## MgGe$_{0.125}$Si$_{0.875}$As$_{2}$ (I$\bar{4}$2d), randomly mixed alloy
DFT (r2SCAN) results
energy of mixing: 0.3 meV per atom
interaction parameter of mixing Ω$_{mix}$: 0.011 eV per shared site
D$_{calc}$: 3.66 g cm⁻³
volume in excess of the Vegard's law prediction: 0.0 %

## Cr$_{0.5}$Mn$_{0.5}$Au$_{4}$ (I4/m), randomly mixed alloy
DFT (r2SCAN) results
energy of mixing: 7.5 meV per atom
interaction parameter of mixing Ω$_{mix}$: 0.150 eV per shared site
total spin moment per atom: 0.84 μB per atom
D$_{calc}$: 16.37 g cm⁻³
volume in excess of the Vegard's law prediction: 0.1 %

## Mo$_{0.5}$W$_{0.5}$Se$_{2}$ (P6$_{3}$/mmc), randomly mixed alloy
r2SCAN+rVV10 results
energy of mixing: -1.3 meV per atom
interaction parameter of mixing Ω$_{mix}$: -0.016 eV per shared site
D$_{calc}$: 7.98 g cm⁻³
volume in excess of the Vegard's law prediction: 0.0 %

## Pb$_{0.625}$V$_{0.375}$O (P4/nmm), randomly mixed alloy
r2SCAN+rVV10 results
remark: The cell didn't keep the structure that is given, since its atoms moved up to 1.7 Å from their sites, so its values are those of a distorted form
energy of mixing: 21.5 meV per atom
interaction parameter of mixing Ω$_{mix}$: 0.184 eV per shared site
D$_{calc}$: 7.87 g cm⁻³
volume in excess of the Vegard's law prediction: 2.7 %

## Ga$_{0.1}$Sc$_{0.9}$TaO$_{4}$ (P2/c), randomly mixed alloy
DFT (r2SCAN) results
energy of mixing: 3.3 meV per atom
interaction parameter of mixing Ω$_{mix}$: 0.222 eV per shared site
D$_{calc}$: 7.01 g cm⁻³
volume in excess of the Vegard's law prediction: 0.0 %

## ZnSeS (74.5% S) (F$\bar{4}$3m), randomly mixed alloy
DFT (r2SCAN) results
energy of mixing: 6.3 meV per atom
interaction parameter of mixing Ω$_{mix}$: 0.066 eV per shared site
D$_{calc}$: 4.47 g cm⁻³
volume in excess of the Vegard's law prediction: -0.1 %

## Mg$_{0.5}$Tb$_{0.5}$S (Fm$\bar{3}$m), randomly mixed alloy
DFT (r2SCAN) results
energy of mixing: 83.8 meV per atom
interaction parameter of mixing Ω$_{mix}$: 0.671 eV per shared site
D$_{calc}$: 5.21 g cm⁻³
volume in excess of the Vegard's law prediction: 1.8 %

## Cd0.643Mg0.357SiAs2 (I-42d), random alloy
DFT (r2SCAN) results
energy of mixing: -0.6 meV per atom
interaction parameter of mixing Ω$_{mix}$: -0.011 eV per shared site
D$_{calc}$: 4.53 g cm⁻³
volume in excess of the Vegard's law prediction: 0.0 %

## Cd$_{0.9}$Zn$_{0.1}$SnAs$_{2}$ (I$\bar{4}$2d), randomly mixed alloy
r2SCAN+rVV10 results
energy of mixing: 2.3 meV per atom
interaction parameter of mixing Ω$_{mix}$: 0.104 eV per shared site
D$_{calc}$: 5.65 g cm⁻³
volume in excess of the Vegard's law prediction: 0.0 %

## Gd0.125Y0.875NbO4 (C2/c), random alloy
DFT (r2SCAN) results
energy of mixing: 0.3 meV per atom
interaction parameter of mixing Ω$_{mix}$: 0.017 eV per shared site
D$_{calc}$: 5.70 g cm⁻³
volume in excess of the Vegard's law prediction: 0.0 %

## Bi$_{2}$Te$_{2}$Se$_{0.867}$S$_{0.133}$ (R$\bar{3}$m), randomly mixed alloy
r2SCAN+rVV10 results
energy of mixing: 0.8 meV per atom
interaction parameter of mixing Ω$_{mix}$: 0.036 eV per shared site
D$_{calc}$: 7.54 g cm⁻³
volume in excess of the Vegard's law prediction: -0.2 %

## Gd$_{0.125}$Sc$_{0.875}$AlO$_{3}$ (Pnma), randomly mixed alloy
DFT (r2SCAN) results
energy of mixing: 14.0 meV per atom
interaction parameter of mixing Ω$_{mix}$: 0.638 eV per shared site
D$_{calc}$: 4.71 g cm⁻³
volume in excess of the Vegard's law prediction: 0.3 %

## B$_{0.933}$Ir$_{0.067}$As (F$\bar{4}$3m), randomly mixed alloy
DFT (r2SCAN) results
energy of mixing: 67.8 meV per atom
interaction parameter of mixing Ω$_{mix}$: 2.179 eV per shared site
D$_{calc}$: 5.74 g cm⁻³
volume in excess of the Vegard's law prediction: 0.5 %

## YTi$_{0.5}$Mn$_{0.5}$O$_{3}$ (Pnma), randomly mixed alloy
r2SCAN+U results
energy of mixing: -61.8 meV per atom
interaction parameter of mixing Ω$_{mix}$: -1.236 eV per shared site
total spin moment per atom: 0.50 μB per atom
D$_{calc}$: 5.30 g cm⁻³
volume in excess of the Vegard's law prediction: 2.6 %

## Ti$_{0.25}$Mg$_{0.75}$B$_{2}$ (P6/mmm), randomly mixed alloy
DFT (r2SCAN) results
energy of mixing: 38.5 meV per atom
interaction parameter of mixing Ω$_{mix}$: 0.616 eV per shared site
D$_{calc}$: 3.10 g cm⁻³
volume in excess of the Vegard's law prediction: -0.4 %

## GdTi$_{0.875}$Ga$_{0.125}$O$_{3}$ (Pnma), randomly mixed alloy
r2SCAN+U results
energy of mixing: 1.9 meV per atom
interaction parameter of mixing Ω$_{mix}$: 0.085 eV per shared site
total spin moment per atom: 1.23 μB per atom
D$_{calc}$: 7.21 g cm⁻³
volume in excess of the Vegard's law prediction: 0.1 %

## CdZnSe (25.7% Cd) (F$\bar{4}$3m), randomly mixed alloy
r2SCAN+rVV10 results
energy of mixing: 9.9 meV per atom
interaction parameter of mixing Ω$_{mix}$: 0.104 eV per shared site
D$_{calc}$: 5.45 g cm⁻³
volume in excess of the Vegard's law prediction: -0.2 %

## Zr$_{5}$Ge$_{0.75}$Pt$_{2.25}$ (P6$_{3}$/mcm), randomly mixed alloy
DFT (r2SCAN) results
energy of mixing: 29.4 meV per atom
interaction parameter of mixing Ω$_{mix}$: 0.419 eV per shared site
total spin moment per atom: 0.00 μB per atom
D$_{calc}$: 9.89 g cm⁻³
volume in excess of the Vegard's law prediction: 0.2 %

## GdTa0.25Nb0.75O4 (C2/c), random alloy
DFT (r2SCAN) results
energy of mixing: 0.3 meV per atom
interaction parameter of mixing Ω$_{mix}$: 0.010 eV per shared site
total spin moment per atom: 0.00 μB per atom
D$_{calc}$: 7.34 g cm⁻³
volume in excess of the Vegard's law prediction: 0.0 %

## Sr$_{0.75}$Ba$_{0.25}$Bi$_{2}$Ta$_{2}$O$_{9}$ (I4/mmm), randomly mixed alloy
DFT (r2SCAN) results
remark: The cell didn't keep the structure that is given, since the atoms of one kind of site moved 0.44 Å together, so its values are those of a distorted form
energy of mixing: -18.5 meV per atom
interaction parameter of mixing Ω$_{mix}$: -1.381 eV per shared site
D$_{calc}$: 8.71 g cm⁻³
volume in excess of the Vegard's law prediction: 3.3 %

## Y1.792La0.208O3 (Ia-3), random alloy
DFT (r2SCAN) results
energy of mixing: 10.2 meV per atom
interaction parameter of mixing Ω$_{mix}$: 0.273 eV per shared site
D$_{calc}$: 5.14 g cm⁻³
volume in excess of the Vegard's law prediction: 0.0 %

## Cd$_{0.375}$Zn$_{0.625}$GeP$_{2}$ (I$\bar{4}$2d), randomly mixed alloy
DFT (r2SCAN) results
energy of mixing: 11.1 meV per atom
interaction parameter of mixing Ω$_{mix}$: 0.189 eV per shared site
D$_{calc}$: 4.33 g cm⁻³
volume in excess of the Vegard's law prediction: 0.1 %

## ZnSn$_{0.875}$Ge$_{0.125}$P$_{2}$ (I$\bar{4}$2d), randomly mixed alloy
DFT (r2SCAN) results
energy of mixing: 4.3 meV per atom
interaction parameter of mixing Ω$_{mix}$: 0.156 eV per shared site
D$_{calc}$: 4.48 g cm⁻³
volume in excess of the Vegard's law prediction: 0.1 %

## CaZn$_{1.2}$Pt$_{3.8}$ (P6/mmm), randomly mixed alloy
DFT (r2SCAN) results
energy of mixing: -182.6 meV per atom
interaction parameter of mixing Ω$_{mix}$: -1.201 eV per shared site
D$_{calc}$: 13.35 g cm⁻³
volume in excess of the Vegard's law prediction: -0.2 %